Calculations on a surface Cu atom (bonded to 8 Cu, and to N of the adsorbate; 0.1 Å above the adsorbate-free surface's top heavy atom) beside intact adsorbed aniline on clean Cu(100) (surface coverage 0.99 nm⁻²) with PBEsol ΔSCF on r2SCAN+rVV10 geometries (remark: its lab check passed, but had no case like this) yield a Cu 2p3/2 core-level binding energy (CLBE, Fermi-level reference, aligned to one measured peak) of 932.50 eV and a Cu 2p3/2 BE shift from the substrate signal of -0.31 eV.

Calculations on a surface Cu atom (bonded to O; 1.1 Å below the adsorbate-free surface's top heavy atom; one of 4 alike) beside reacted 1,3-dimethylimidazol-2-ylidene (turned into C5H8N2O (with O from the slab, with no bond to the surface)) on bare, unpassivated (111) Cu2O (surface coverage 0.81 nm⁻²) with HSE06 ΔSCF on r2SCAN+rVV10 geometries (remark: its lab check passed, but had no case like this; another termination may be more stable; the surface is metastable, as it has a lower form; includes a rearrangement of the slab; its calibration, in a metal, may not carry over; other products may be lower; less sure for a transition metal in a compound) yield a Cu 2p3/2 core-level binding energy (CLBE, from the surface's pre-adsorption vacuum level, aligned to one measured peak) of 937.66 eV.